Relaxed structures from a DFT study of Pt on Si's site next to S on Si's site in Si (Fd-3m)

They can include metastable forms and reference structures, such as a clean host or a free molecule. Learned potentials proposed many of the starting structures, and made any amorphous part.

A periodic cell (PtSSi254, charge +2), relaxed in HSE06:
256
Lattice="-10.8781 10.8781 10.8781 10.8781 -10.8781 10.8781 10.8781 10.8781 -10.8781" pbc="T T T"
Si 9.523 9.517 -9.518
Si 8.168 10.885 -8.165
Si 9.519 6.799 -6.8
Si 6.811 9.523 -6.804
Si 12.236 9.518 -6.798
Si 10.877 5.437 -5.438
Si 8.163 8.159 -5.439
Si 8.155 13.595 -5.446
Si 9.517 4.079 -4.076
Si 6.798 6.803 -4.084
Si 12.234 6.801 -4.081
Si 9.519 9.519 -4.08
Si 6.771 12.241 -4.108
Si 5.444 2.719 -2.717
Si 10.885 2.717 -2.716
Si 2.728 5.417 -2.698
Si 8.158 5.439 -2.719
Si 13.601 5.444 -2.724
Si 5.421 8.154 -2.74
Si 10.877 8.157 -2.718
Si 2.715 10.874 -2.701
Si 8.139 10.875 -2.741
Si 5.434 13.593 -2.727
Si 4.08 1.36 -1.361
Si 6.804 4.078 -1.359
Si 12.237 4.087 -1.367
Si 4.078 6.8 -1.358
Si 9.517 6.796 -1.36
Si 6.784 9.519 -1.374
Si 4.082 12.24 -1.355
Si 9.505 12.239 -1.373
Si 4.08 17.664 -1.373
Si 9.547 1.363 -1.332
Si 1.355 4.067 -1.347
Si 1.357 9.515 -1.343
Si 10.944 -0.004 0.039
Si 16.345 0.049 -0.028
Si 2.724 2.713 0.007
Si 8.166 2.714 0.005
Si 13.647 2.747 -0.028
Si 0.007 5.437 0.011
Si 5.444 5.437 0
Si 10.885 5.436 0.003
Si 2.724 8.157 0.008
Si 8.151 8.155 -0.01
Si -0.002 10.883 0.008
Si 5.439 10.876 0
Si 10.868 10.877 -0.009
Si 2.717 13.598 0
Si 8.156 13.597 -0.005
Si 5.438 16.315 -0.005
Si 2.719 19.027 -0.009
Si 17.714 1.379 1.34
Si 14.977 4.116 1.34
Si 9.539 -1.333 1.387
Si 14.954 -1.205 1.363
Si 1.36 1.356 1.363
Si 6.794 1.362 1.357
Si 12.392 1.357 1.363
Si -1.351 4.082 1.366
Si 4.08 4.081 1.36
Si 9.547 4.052 1.357
Si 1.364 6.8 1.367
Si 6.811 6.786 1.359
Si 12.236 6.804 1.36
Si -1.359 9.522 1.367
Si 4.085 9.516 1.364
Si 9.512 9.517 1.352
Si 1.357 12.244 1.364
Si 6.8 12.238 1.359
Si 4.079 14.959 1.359
Si 1.359 17.67 1.352
Si 16.279 -2.653 2.723
Si 2.719 -0.002 2.722
Si 8.14 -0.004 2.724
Si 0.005 2.719 2.724
Si 5.439 2.72 2.722
Si 10.944 2.681 2.723
Si 16.345 2.748 2.67
Si -2.715 5.444 2.717
Si 2.723 5.438 2.723
Si 8.18 5.42 2.723
Si 13.604 5.448 2.713
Si 5.448 8.148 2.72
Si 0.001 8.16 2.722
Si 10.874 8.161 2.717
Si -2.721 10.882 2.723
Si 2.717 10.876 2.72
Si 8.157 10.875 2.716
Si -0.01 13.607 2.72
Si 5.432 13.591 2.715
Si 2.716 16.316 2.716
Si 0.002 19.033 2.717
Pt 13.485 -0.112 2.833
Si 14.955 1.357 3.924
Si 9.465 -4.133 4.133
Si 6.782 -1.363 4.082
Si 9.539 1.332 4.053
Si -1.355 1.36 4.081
Si 4.075 1.366 4.082
Si -4.072 4.087 4.08
Si 1.362 4.081 4.082
Si 6.813 4.065 4.079
Si 12.243 4.092 4.074
Si -1.358 6.801 4.083
Si 4.087 6.792 4.08
Si 9.519 6.799 4.078
Si -4.078 9.521 4.082
Si 1.359 9.518 4.081
Si 6.8 9.515 4.077
Si 12.237 9.517 4.08
Si -1.367 12.246 4.08
Si 4.076 12.234 4.079
Si 9.519 12.231 4.075
Si 6.786 14.945 4.084
Si 1.357 14.959 4.077
Si 4.072 17.678 4.075
S 12.066 -1.532 4.251
Si 16.299 -5.418 5.444
Si 2.717 -2.719 5.438
Si 0.002 0.003 5.443
Si 5.431 0.005 5.441
Si 16.279 -0.003 5.373
Si 2.719 2.729 5.449
Si 8.179 2.702 5.444
Si 13.594 2.681 5.373
Si -0.002 5.437 5.44
Si 5.449 5.432 5.442
Si 10.878 5.444 5.439
Si 16.314 5.436 5.432
Si -2.721 8.157 5.44
Si 2.722 8.155 5.437
Si 8.157 8.158 5.441
Si -5.43 10.877 5.449
Si -0.004 10.881 5.437
Si 5.438 10.874 5.434
Si -2.727 13.607 5.443
Si 2.715 13.597 5.434
Si 8.157 13.587 5.432
Si 5.428 16.316 5.432
Si 13.572 -2.804 5.523
Si 8.116 -2.732 5.452
Si 10.794 -0.026 5.523
Si 6.774 -4.093 6.813
Si 4.072 -1.356 6.798
Si 14.93 -1.333 6.778
Si 12.265 1.332 6.778
Si 1.359 1.368 6.806
Si 6.797 1.359 6.798
Si -1.363 4.079 6.8
Si 4.08 4.092 6.812
Si 9.523 4.079 6.794
Si 14.96 4.051 6.77
Si -4.08 6.796 6.8
Si 1.361 6.799 6.799
Si 6.799 6.798 6.802
Si 12.239 6.799 6.798
Si -6.791 9.517 6.805
Si -1.359 9.519 6.799
Si 4.079 9.517 6.794
Si 9.52 9.515 6.797
Si -4.067 12.239 6.812
Si 1.358 12.238 6.794
Si 6.801 12.232 6.79
Si 4.073 14.96 6.79
Si 12.185 -4.133 6.852
Si 9.465 -1.413 6.852
Si 10.874 2.702 8.138
Si 13.594 5.42 8.137
Si 2.726 10.885 8.149
Si 5.454 13.613 8.133
Si 8.157 -5.441 8.16
Si 5.428 -2.712 8.16
Si 10.865 -2.733 8.201
Si 2.716 0.004 8.16
Si 8.136 0.009 8.181
Si -0.003 2.729 8.166
Si 5.438 2.725 8.161
Si -2.72 5.439 8.159
Si 8.158 5.438 8.159
Si 2.716 5.461 8.178
Si -5.43 8.155 8.166
Si 0 8.159 8.154
Si 5.436 8.165 8.162
Si 10.877 8.158 8.16
Si -8.155 10.875 8.16
Si -2.698 10.875 8.178
Si 8.163 10.881 8.154
Si 6.801 -6.796 9.516
Si 4.073 -4.07 9.516
Si 9.504 -4.093 9.543
Si 1.356 -1.358 9.517
Si 6.786 -1.364 9.531
Si 4.079 1.361 9.517
Si 9.519 1.359 9.52
Si -4.08 4.078 9.514
Si 1.36 4.094 9.533
Si 6.798 4.084 9.519
Si 12.238 4.065 9.504
Si -1.355 6.804 9.519
Si 4.082 6.827 9.546
Si 9.515 6.798 9.519
Si -9.516 9.515 9.517
Si -4.065 9.519 9.533
Si 1.365 9.523 9.506
Si 6.806 9.518 9.511
Si 4.098 12.257 9.481
Si 8.184 -8.144 10.863
Si 5.454 -5.413 10.863
Si 2.715 -2.715 10.879
Si 8.157 -2.712 10.889
Si 5.432 0.005 10.885
Si 2.717 2.719 10.878
Si 8.156 2.725 10.879
Si 5.434 5.447 10.883
Si 10.875 5.432 10.868
Si -0.005 5.46 10.896
Si -2.699 8.154 10.896
Si 2.716 8.225 10.917
Si 8.155 8.165 10.881
Si -10.873 10.874 10.879
Si -5.44 10.876 10.878
Si 6.801 -4.07 12.244
Si 4.076 -1.359 12.241
Si 1.357 1.356 12.232
Si 6.8 1.361 12.238
Si -1.359 4.077 12.239
Si 4.082 4.074 12.235
Si 9.505 4.092 12.237
Si -4.081 6.8 12.239
Si 6.771 6.827 12.235
Si -6.803 9.516 12.232
Si 1.386 6.819 12.265
Si 5.438 -2.715 13.602
Si 2.717 0 13.6
Si -0.002 2.711 13.593
Si 5.44 2.719 13.6
Si -2.742 5.417 13.589
Si 2.715 5.42 13.602
Si 8.139 5.461 13.601
Si -0.085 8.074 13.623
Si -5.448 8.157 13.593
Si 4.052 6.82 14.931
Si 4.079 -4.074 14.959
Si 4.085 1.356 14.96
Si 1.357 4.062 14.961
Si 6.784 4.094 14.957
Si 2.722 -2.717 16.321
Si 0.001 -0.002 16.316
Si 2.724 2.711 16.319
Si -0.013 5.397 16.33
Si 1.364 1.353 17.676
Si -1.374 4.054 17.691
Si 4.078 4.077 17.676
Si 0.007 2.709 19.038
Si -1.351 1.353 20.394

A periodic cell (PtSSi254, charge +1, net moment 1 μB), relaxed in HSE06:
256
Lattice="-10.8781 10.8781 10.8781 10.8781 -10.8781 10.8781 10.8781 10.8781 -10.8781" pbc="T T T"
Si 8.174 10.878 -8.161
Si 9.518 6.799 -6.8
Si 14.952 6.801 -6.802
Si 6.816 9.521 -6.799
Si 10.877 5.438 -5.438
Si 8.164 8.154 -5.433
Si 9.515 4.08 -4.078
Si 6.797 6.802 -4.074
Si 12.234 6.804 -4.083
Si 4.069 9.499 -4.059
Si 9.519 9.519 -4.076
Si 6.779 12.238 -4.097
Si 5.439 2.725 -2.72
Si 2.719 5.439 -2.71
Si 8.159 5.437 -2.717
Si 13.601 5.448 -2.729
Si 5.451 8.157 -2.703
Si 10.878 8.158 -2.714
Si 2.728 10.869 -2.704
Si 8.148 10.877 -2.728
Si 5.434 13.589 -2.719
Si 4.077 1.363 -1.362
Si 1.361 4.078 -1.353
Si 6.801 4.078 -1.357
Si 12.231 4.094 -1.378
Si 4.082 6.798 -1.354
Si 9.517 6.795 -1.355
Si 1.356 9.512 -1.351
Si 9.51 12.243 -1.365
Si 6.796 14.956 -1.362
Si 4.076 17.663 -1.373
Si 9.536 1.36 -1.34
Si 6.806 9.52 -1.349
Si 4.079 12.235 -1.349
Si 2.72 2.719 0.003
Si 8.158 2.711 0.005
Si 13.641 2.758 -0.045
Si 0.005 5.438 0.009
Si 5.443 5.436 0.004
Si 10.881 5.434 0.006
Si 2.723 8.158 0.006
Si 8.165 8.156 0.008
Si 0 10.877 0.004
Si 5.444 10.878 0.007
Si 2.717 13.596 0.003
Si 5.435 16.314 -0.003
Si 2.718 19.028 -0.009
Si 12.267 1.413 1.29
Si 17.716 1.37 1.348
Si 14.968 4.108 1.349
Si 1.359 17.668 1.35
Si 1.362 1.358 1.362
Si 6.79 1.357 1.361
Si 9.541 4.046 1.361
Si -1.35 4.081 1.367
Si 4.08 4.079 1.363
Si 1.363 6.801 1.366
Si 6.812 6.785 1.363
Si 12.235 6.802 1.361
Si -1.362 9.523 1.365
Si 4.085 9.514 1.364
Si 9.521 9.52 1.363
Si 1.355 12.24 1.363
Si 6.802 12.241 1.363
Si 4.077 14.957 1.36
Si -1.352 20.393 1.356
S 13.761 0.15 2.557
Si 2.72 -0.001 2.72
Si 8.146 -0.011 2.712
Si 0.006 2.718 2.724
Si 5.437 2.717 2.722
Si 16.362 2.758 2.677
Si -2.71 5.448 2.717
Si 2.722 5.438 2.723
Si 8.177 5.417 2.723
Si 13.598 5.445 2.719
Si 5.449 8.149 2.721
Si 0 8.162 2.721
Si 10.878 8.159 2.724
Si 2.719 10.877 2.719
Si 8.161 10.88 2.721
Si -0.009 13.604 2.719
Si 5.436 13.597 2.719
Si 2.717 16.317 2.718
Si 0.003 19.032 2.717
Si 16.291 -2.694 2.754
Si 10.833 -2.648 2.822
Si 10.903 2.678 2.751
Pt 12.355 -1.282 3.96
Si 9.496 -4.083 4.094
Si 14.883 -4.015 4.108
Si 1.36 -1.359 4.079
Si 6.791 -1.367 4.083
Si 9.561 1.268 4.085
Si -1.352 1.359 4.084
Si 4.077 1.361 4.084
Si 15.027 1.413 4.051
Si -4.062 4.094 4.087
Si 1.363 4.08 4.084
Si 6.819 4.052 4.081
Si 12.241 4.083 4.077
Si -1.356 6.804 4.084
Si 4.09 6.789 4.081
Si 9.52 6.793 4.08
Si -4.082 9.523 4.082
Si 1.36 9.519 4.08
Si 6.803 9.516 4.078
Si -1.371 12.248 4.08
Si 4.078 12.236 4.078
Si 1.356 14.959 4.077
Si 6.793 14.956 4.079
Si 10.869 -5.433 5.448
Si 16.287 -5.402 5.442
Si 2.719 -2.716 5.439
Si 10.914 -0.183 5.41
Si 0.004 0.001 5.447
Si 5.436 -0.001 5.439
Si 16.296 -0.038 5.426
Si -2.718 2.716 5.439
Si 2.72 2.725 5.448
Si 8.19 2.679 5.433
Si 13.566 2.678 5.415
Si -0.001 5.438 5.441
Si 5.453 5.424 5.44
Si 10.875 5.434 5.442
Si 16.312 5.434 5.437
Si -2.725 8.158 5.439
Si 2.723 8.153 5.436
Si 8.159 8.155 5.44
Si 13.593 8.159 5.44
Si -5.437 10.883 5.444
Si -0.008 10.88 5.435
Si 5.441 10.877 5.434
Si -2.733 13.612 5.439
Si 2.715 13.596 5.434
Si 5.431 16.316 5.434
Si 8.129 -2.74 5.451
Si 13.491 -2.643 5.487
Si 9.516 -6.799 6.802
Si 14.953 -6.789 6.8
Si 6.777 -4.089 6.81
Si 12.222 -4.082 6.822
Si 4.075 -1.355 6.801
Si 9.504 -1.407 6.815
Si 12.233 1.271 6.76
Si 1.359 1.369 6.809
Si 6.804 1.351 6.797
Si 14.957 4.046 6.777
Si -1.361 4.079 6.802
Si 4.083 4.087 6.811
Si 9.524 4.059 6.794
Si -4.084 6.795 6.8
Si 1.361 6.799 6.799
Si 6.802 6.791 6.8
Si 12.237 6.794 6.797
Si -1.363 9.519 6.798
Si 4.084 9.515 6.791
Si 9.526 9.515 6.791
Si -4.074 12.243 6.807
Si 1.355 12.238 6.791
Si 6.805 12.237 6.787
Si 4.073 14.959 6.789
Si 10.884 2.681 8.13
Si 13.594 5.417 8.141
Si 2.722 10.878 8.143
Si 8.172 10.884 8.146
Si 5.452 13.611 8.136
Si 10.883 -8.155 8.156
Si 8.157 -5.437 8.16
Si 5.431 -2.714 8.163
Si 10.865 -2.74 8.19
Si 2.718 0.005 8.164
Si 8.159 -0.006 8.158
Si 0 2.733 8.171
Si 5.443 2.719 8.159
Si -2.722 5.437 8.158
Si 8.162 5.428 8.156
Si 2.719 5.455 8.175
Si -5.447 8.156 8.152
Si -0.006 8.154 8.153
Si 5.439 8.158 8.157
Si 10.877 8.155 8.159
Si -2.711 10.877 8.169
Si 0 13.594 8.157
Si 6.802 -6.796 9.516
Si 4.073 -4.071 9.519
Si 9.507 -4.089 9.542
Si 1.357 -1.356 9.521
Si 6.796 -1.36 9.521
Si 4.078 1.367 9.522
Si 9.52 1.351 9.514
Si 1.357 4.102 9.54
Si 6.797 4.081 9.521
Si 12.237 4.054 9.5
Si -1.365 6.801 9.52
Si 4.08 6.821 9.543
Si 9.517 6.791 9.515
Si -9.517 9.516 9.514
Si -4.09 9.519 9.511
Si 1.36 9.521 9.5
Si 6.821 9.511 9.497
Si 4.091 12.249 9.479
Si 5.489 10.925 10.828
Si 8.181 -8.146 10.865
Si 5.45 -5.421 10.868
Si 2.715 -2.715 10.882
Si 8.154 -2.714 10.887
Si -0.005 0.005 10.876
Si 5.437 0.005 10.88
Si -2.719 2.724 10.878
Si 2.718 2.731 10.884
Si 8.158 2.719 10.875
Si 5.432 5.443 10.885
Si 10.877 5.425 10.866
Si -0.003 5.474 10.905
Si -2.735 8.156 10.865
Si 2.685 8.184 10.904
Si 8.159 8.158 10.879
Si 0.013 10.84 10.899
Si -10.873 10.877 10.876
Si -5.445 10.878 10.874
Si 6.798 -4.071 12.245
Si 4.078 -1.356 12.24
Si 1.357 1.366 12.237
Si 6.795 1.367 12.239
Si -1.361 4.089 12.242
Si 9.506 4.087 12.235
Si -4.085 6.798 12.235
Si 6.774 6.821 12.237
Si -6.803 9.514 12.232
Si -1.379 9.497 12.247
Si 4.155 9.545 12.162
Si 4.067 4.097 12.25
Si 1.33 6.859 12.308
Si 5.435 -2.715 13.602
Si 2.72 0.006 13.598
Si 8.153 0.006 13.6
Si 0.001 2.727 13.598
Si 5.433 2.731 13.599
Si -2.729 5.438 13.598
Si 2.705 5.465 13.612
Si 8.142 5.455 13.599
Si -5.444 8.158 13.594
Si 4.078 -4.077 14.961
Si 1.362 -1.357 14.956
Si -1.357 1.364 14.955
Si 4.08 1.366 14.96
Si 1.352 4.09 14.965
Si 6.776 4.104 14.96
Si 0.004 0.004 16.314
Si -2.717 2.723 16.312
Si 2.719 2.728 16.316
Si 4.076 -1.358 17.674
Si 1.362 1.364 17.674
Si 2.718 0.002 19.035
Si -1.348 1.359 20.39

A periodic cell (PtSSi254), relaxed in r2SCAN:
256
Lattice="-10.8885 10.8885 10.8885 10.8885 -10.8885 10.8885 10.8885 10.8885 -10.8885" pbc="T T T"
Si 8.268 10.759 -8.195
Pt 10.929 8.205 -8.007
Si 9.518 6.804 -6.803
Si 6.839 9.495 -6.801
Si 9.558 12.198 -6.841
Si 6.827 14.944 -6.81
Si 5.464 10.869 -5.457
Si 5.441 5.437 -5.436
Si 10.823 5.435 -5.432
Si 16.293 5.473 -5.448
Si 8.151 8.102 -5.428
Si 8.195 13.571 -5.448
Si 9.519 4.058 -4.052
Si 14.959 4.089 -4.089
Si 12.2 6.817 -4.109
Si 4.09 9.527 -4.082
Si 9.538 9.478 -4.109
Si 6.81 12.237 -4.089
Si 4.086 14.969 -4.088
Si 6.777 6.798 -4.049
Si 5.441 2.719 -2.718
Si 10.884 2.706 -2.703
Si 16.329 2.726 -2.727
Si 2.719 5.434 -2.71
Si 8.154 5.433 -2.711
Si 13.605 5.468 -2.743
Si 5.425 8.163 -2.701
Si 10.887 8.165 -2.703
Si 2.725 10.893 -2.724
Si 8.189 10.883 -2.743
Si 5.447 13.607 -2.727
Si 14.982 1.358 -1.359
Si 1.356 4.067 -1.35
Si 12.249 4.091 -1.371
Si 17.695 4.074 -1.36
Si 9.519 6.797 -1.354
Si 14.969 6.803 -1.36
Si 1.361 9.531 -1.362
Si 6.812 9.528 -1.371
Si 9.525 12.247 -1.36
Si 4.079 12.261 -1.359
Si 6.796 14.973 -1.36
Si 9.527 1.347 -1.346
Si 6.799 4.077 -1.35
Si 4.068 6.805 -1.345
Si 5.417 -0.002 0.019
Si 2.72 2.695 0.018
Si 8.163 2.715 0.005
Si 13.618 2.725 -0.009
Si 19.062 2.704 -0.003
Si 5.436 5.441 0.005
Si 10.89 5.441 0.001
Si 16.336 5.437 -0.002
Si 2.711 8.169 0.008
Si 8.163 8.168 0.001
Si 0.003 10.895 -0.001
Si 5.446 10.897 -0.009
Si 2.71 13.629 0
Si 8.159 13.614 -0.002
Si 5.427 16.34 -0.004
Si 2.697 19.042 -0.036
Si 1.204 17.859 1.316
Si -1.2 20.255 1.32
Si 1.328 1.323 1.368
Si 17.756 1.298 1.368
Si 6.802 1.353 1.364
Si 12.255 1.36 1.356
Si 4.075 4.08 1.364
Si 9.527 4.079 1.361
Si 14.996 4.059 1.361
Si 1.351 6.806 1.363
Si 6.8 6.806 1.362
Si 12.255 6.797 1.363
Si -1.358 9.532 1.36
Si 4.082 9.534 1.356
Si 9.518 9.533 1.363
Si 1.355 12.262 1.364
Si 6.781 12.274 1.361
Si 4.02 15.035 1.368
Si 5.444 -2.718 2.72
Si 10.891 -2.724 2.724
Si 8.168 -0.005 2.72
Si 13.619 -0.003 2.718
Si 0.004 2.721 2.72
Si 5.46 2.739 2.717
Si 10.893 2.718 2.718
Si 16.371 2.68 2.715
Si -2.719 5.438 2.721
Si 2.716 5.446 2.72
Si 8.171 5.45 2.718
Si 13.627 5.428 2.718
Si -0.002 8.17 2.724
Si 5.44 8.172 2.718
Si 10.888 8.167 2.719
Si -2.717 10.894 2.722
Si 2.719 10.897 2.718
Si 8.15 10.905 2.718
Si -0.01 13.627 2.719
Si 5.402 13.65 2.715
Si 2.593 16.436 2.692
Si 2.774 0.052 2.752
Si -2.729 16.328 2.757
Si 4.033 17.725 4.048
Si 9.526 -4.082 4.08
Si 14.979 -4.083 4.086
Si 6.808 -1.363 4.084
Si 12.255 -1.363 4.083
Si 14.986 1.349 4.082
Si 4.121 1.399 4.115
Si 9.531 1.356 4.078
Si 1.359 4.086 4.084
Si 6.815 4.093 4.084
Si 12.256 4.077 4.079
Si -1.36 6.805 4.08
Si 4.077 6.809 4.078
Si 9.529 6.808 4.08
Si -4.077 9.529 4.078
Si 1.359 9.534 4.083
Si 6.798 9.535 4.079
Si 12.247 9.525 4.08
Si -1.361 12.259 4.086
Si 4.07 12.265 4.082
Si 1.328 15.008 4.086
Si 6.778 14.994 4.079
S 1.486 -1.237 4.191
Si 10.889 -5.44 5.44
Si 8.167 -2.723 5.446
Si 13.616 -2.725 5.448
Si 10.892 -0.002 5.442
Si 8.174 2.721 5.436
Si 13.62 2.715 5.438
Si -5.429 5.427 5.439
Si -0.002 5.445 5.445
Si 10.894 5.442 5.435
Si 5.443 5.452 5.436
Si -2.717 8.167 5.44
Si 2.72 8.171 5.442
Si 8.164 8.172 5.435
Si -0.003 10.895 5.447
Si 5.437 10.899 5.438
Si 10.881 10.893 5.435
Si 2.702 13.632 5.431
Si 8.149 13.626 5.439
Si 2.754 -2.69 5.499
Si 0.033 0.029 5.497
Si 5.469 0.01 5.453
Si 2.732 2.747 5.453
Si -2.729 13.609 5.452
Si 14.965 -6.809 6.809
Si 6.797 -4.081 6.801
Si 12.251 -4.087 6.81
Si 9.53 -1.361 6.805
Si 4.11 -1.323 6.839
Si 1.398 1.387 6.838
Si 6.82 1.371 6.814
Si 12.252 1.363 6.803
Si -1.359 4.075 6.8
Si 4.093 4.098 6.814
Si 9.531 4.08 6.793
Si -4.075 6.803 6.794
Si 1.36 6.808 6.805
Si 6.801 6.81 6.793
Si 12.252 6.804 6.795
Si -1.366 9.53 6.81
Si 4.084 9.531 6.803
Si 9.526 9.53 6.796
Si -4.087 12.244 6.808
Si 1.36 12.258 6.806
Si 6.802 12.253 6.801
Si 8.158 5.436 8.138
Si 8.161 -5.448 8.163
Si 5.453 -2.727 8.18
Si 10.89 -2.723 8.167
Si 2.732 0.01 8.202
Si 8.175 0.002 8.171
Si -0.005 2.731 8.179
Si 5.449 2.727 8.171
Si 10.891 2.727 8.162
Si -2.726 5.439 8.162
Si 13.611 5.445 8.16
Si 2.724 5.453 8.17
Si -5.437 8.165 8.15
Si -0.001 8.169 8.166
Si 5.448 8.169 8.163
Si 10.887 8.165 8.151
Si -2.732 10.886 8.178
Si 2.725 10.893 8.164
Si 8.167 10.889 8.161
Si 9.525 -4.085 9.523
Si 1.361 -1.361 9.541
Si 6.812 -1.356 9.534
Si 4.095 1.374 9.547
Si 9.531 1.369 9.53
Si 1.366 4.09 9.533
Si 6.81 4.088 9.526
Si 12.241 4.097 9.526
Si -6.798 6.812 9.506
Si -1.363 6.803 9.523
Si 4.09 6.809 9.529
Si 9.513 6.79 9.489
Si -4.099 9.523 9.538
Si 1.364 9.528 9.526
Si 6.819 9.519 9.527
Si -6.812 12.243 9.524
Si 10.885 -5.449 10.888
Si 2.725 -2.725 10.895
Si 8.171 -2.724 10.891
Si -0.003 0.003 10.895
Si 5.452 0.002 10.899
Si 2.723 2.73 10.898
Si 8.172 2.732 10.891
Si -0.002 5.449 10.89
Si 5.452 5.449 10.891
Si 10.872 5.468 10.877
Si 8.189 8.148 10.877
Si -2.726 8.163 10.887
Si 2.728 8.17 10.888
Si 0.002 10.879 10.895
Si 5.461 10.877 10.889
Si 10.877 10.859 10.856
Si 9.524 -6.812 12.245
Si 6.807 -4.087 12.247
Si -1.366 4.085 12.247
Si -4.09 6.803 12.244
Si 1.365 6.808 12.248
Si 4.086 -1.362 12.253
Si 1.36 1.364 12.253
Si 6.811 1.369 12.253
Si 4.089 4.089 12.253
Si 9.517 4.106 12.253
Si 6.825 6.794 12.253
Si -6.843 9.494 12.257
Si -1.36 9.518 12.251
Si 4.095 9.522 12.252
Si 5.45 -2.725 13.61
Si 2.718 -0.004 13.61
Si -0.004 2.728 13.61
Si 5.436 2.715 13.615
Si -2.729 5.448 13.609
Si 2.727 5.45 13.611
Si 5.459 8.157 13.608
Si 4.095 -4.094 14.967
Si -1.373 1.373 14.968
Si 4.077 1.356 14.968
Si 1.362 4.089 14.967
Si 6.793 4.072 14.974
Si 2.727 -2.729 16.324
Si 5.447 -0.001 16.325
Si 2.72 2.725 16.325
Si 4.089 -1.363 17.678
Si 1.358 1.367 17.678
Si -1.364 4.09 17.684
Si 2.727 0.005 19.026
Si -0.002 2.727 19.041
Si 1.373 -1.35 20.377
Si -1.354 1.366 20.398
